First-principles data

At the PBEsol on r²SCAN+rVV10 geometries level, a free-standing (100) film of 6 cation layers cut from antipolar orthorhombic (Pbca) HfO2 (indexed on a 10.0 × 5.2 × 5.0 Å cell, with 3 H2O taken up on each face per 26 Å² cell) (remark: the same calculation in r2SCAN+rVV10 missed its lab check; the bare film is only metastable) shows a binding energy per adsorbed H2O relative to the pristine film (negative for favorable binding) of -1.365 eV.

According to PBEsol on r²SCAN+rVV10 geometries, an unsupported (100) nanosheet comprising 6 cationic layers of antipolar Pbca-Hf0.5Zr0.5O2 (indices defined for lattice constants 10.0, 5.2, 5.1 Å, hafnium and zirconium occupying alternate planes, double-sided adsorption with 3 H2O per side in a 27 Å² cell) (remark: the same calculation in r2SCAN+rVV10 missed its lab check; the bare film is only metastable) has a binding energy per adsorbed H2O relative to the pristine film (negative for favorable binding) of -1.313 eV.